Calculated properties

compound & symmetry & case & method & remark & result \\
\hline
amorphous 4:1:1 indium-gallium-zinc oxide & - & O atom (bonded to 2 In and 1 Ga; 3.97 Å from the defect) at an O vacancy (charge +2; the missing O was bonded to 2 In and 1 Ga; nearest metals In at 2.0 Å, Ga at 2.1 Å, In at 2.7 Å, Zn at 3.1 Å and Ga at 3.1 Å) & HSE06 on r2SCAN geometries & such values missed their lab check; a learned potential made the glass & ¹⁷O quadrupolar coupling constant C_Q 4.69 MHz \\
amorphous Ga-Zn-O with Ga:Zn = 2:1 & - & O atom (bonded to 2 Ga and 1 Zn; 3.17 Å from the defect) at an O vacancy (charge +2; the missing O was bonded to 3 Ga; nearest metals Ga at 2.0 Å, Ga at 2.5 Å, Ga at 3.1 Å, Ga at 3.5 Å and Ga at 3.5 Å) & DFT (r2SCAN) & not checked against measurements; a learned potential made the glass; without the cell's charged background, about 0.2 eV higher per unit of positive charge; with the core hole its sign may differ & initial-state O 1s binding energy relative to the average for oxygen in the defect-free film 0.20 eV; initial-state contribution to the O 1s binding energy shift, referenced to the same atom with no defect present -0.07 eV \\
gas-phase dissociative ionization e⁻ + Si(OH)(OMe)3 → Si(OH)(OMe)2⁺ + OCH3 + 2 e⁻ & - & - & CCSD(T)//ωB97X-D3(BJ) & not checked against measurements & 0 K thermochemical threshold energy 11.65 eV \\
orthorhombic dinickel silicide (Ni2Si) & Pnma & B_i defect, minimum-energy position, for B2H6 decomposing to dissolved B and free H2 & RPBE on rescaled r2SCAN geometries & not checked against measurements & solution energy E_sol excluding zero-point energy 2.11 eV; energy of dissolution (r2SCAN ZPVE included) 1.80 eV \\